Calculations on the etch step Cl2(g) → Cl (near the surface, with no covalent bond to it) + Cl (on its neighbour Ge), with the surface's Ge-Ge parted (the first reaction of Cl2 near the Ge-Ge back bond of (*Ge)3GeCl) on Ge(111) with one Cl bonded to every outermost Ge atom (1.25 nm² surface cell) with r2SCAN+rVV10 (remark: not checked against measurements) yield a binding energy of the reactant on the surface before reaction (negative if bound) of -0.17 eV.

Calculations on the etch step (*O)3SiBr + HCl(g) → (*O)3SiCl + HBr(g) (HCl replacing Br) on α-cristobalite SiO₂(101) surface with 4.9 single silanols/nm² (1.63 nm² surface cell) with HSE06-D3(BJ)//r2SCAN+rVV10 (remark: not checked against measurements) yield an initial-state adsorption energy Ead (negative for binding) of -0.47 eV, an energy of reaction for infinitely separated reactants and products of -0.01 eV, a ΔE_rxn from isolated reactants to adsorbed products (before desorption) of -0.34 eV and a desorption energy of the gas-phase product of 0.33 eV.

With rev-vdW-DF2//r2SCAN+rVV10, we obtain for the ligand transfer F* + HCl → Cl* + HF, which hands Cl to a top Hf atom (originally bonded to 5 F and 3 O) on fluorinated m-HfO₂(-111) with 18.3 F/nm² (1.31 nm² surface cell) (remark: not checked against measurements; the starting site has a lower form; the surface is metastable, as it has a lower form) a binding energy of the reactant on the surface before reaction (negative if bound) of -0.28 eV.

Calculations on the etch step (*Si)(*SiH)2SiBr + HF(g) → (*Si)(*SiH)SiBrF + *SiH2 (HF breaking the Si-Si chain bond) on hydrogen-terminated silicon (110) with one Si-H bond per top-layer atom (1.25 nm² surface cell) with HSE06-D3(BJ)//r2SCAN+rVV10 (remark: not checked against measurements) yield an initial-state adsorption energy Ead (negative for binding) of -0.22 eV, a ΔE (separated reactants → product) of 0.49 eV and an E(product) − E(separated reactants) at the best site found of 0.45 eV.

Calculations on the ligand transfer F* + BCl3 → Cl* + BFCl2, which hands Cl to the added Al atom (originally bonded to 5 F; already with 2 Cl in place of as many F) on α-AlF3(01-12) with one added AlF3 unit (1.92 nm² cell) with rev-vdW-DF2//r2SCAN+rVV10 (remark: not checked against measurements) yield a binding energy of the reactant on the surface before reaction (negative if bound) of -0.83 eV.

Calculations on the reaction SiH4(g) + Cl* → H* + SiH3Cl(g) (exchange with a surface group; the two bonds swap partners) at a surface Si atom on Cl-terminated Si₀.₅Ge₀.₅(001)-(2×1), pseudomorphically strained to Si (−2.0%) (2.36 nm² surface cell) with HSE06-D3(BJ)//r2SCAN+rVV10 (remark: not checked against measurements; one random arrangement of the alloy) yield a pre-reaction adsorption energy, negative when bound of -0.18 eV, an E_rxn (separated products vs. separated reactants) of 0.03 eV, an energy of reaction from isolated reactants to adsorbed products, before any product desorbs of -0.12 eV and an E_des of the gaseous product of 0.14 eV.

Calculations on the reaction N-Ta(NtBu)(NEt2)2* + NH3 → N-Ta(NtBu)(NH2)(NEt2)* + HNEt2 (co-reactant's ligand exchange; following N-H* + Ta(NtBu)(NEt2)3 → N-Ta(NtBu)(NEt2)2* + HNEt2; the grafted Ta is bonded to one NH of the surface) on β-Si3N4(0001) with 6.0 NH2 and 6.0 NH per nm² (1.50 nm² cell) with ωB97M-V//r2SCAN+rVV10 (remark: not checked against measurements) yield a pre-reaction adsorption energy, negative when bound of -0.54 eV, an E_rxn (separated products vs. separated reactants) of 0.22 eV, a reaction energy ΔE, separated reactants → separated products, at the most favorable site found of 0.16 eV, an energy of reaction from isolated reactants to adsorbed products, before any product desorbs of 0.06 eV and an E_des of the gaseous product of 0.16 eV.

Calculations on the ligand transfer F* + SOCl2 → Cl* + SOFCl, which hands Cl to a top Hf atom (originally bonded to 6 F) on HfF₄ surface with (100) orientation (1.52 nm² surface cell) with RPBE//r2SCAN+rVV10 (remark: not checked against measurements) yield a binding energy of the reactant on the surface before reaction (negative if bound) of 0.24 eV, a reaction energy at infinite separation of both reactants and products of 0.37 eV, an energy of reaction from the isolated reactants to the adsorbed products, without desorption of 0.97 eV and a desorption energy (E_des) of the gas-phase product of -0.60 eV.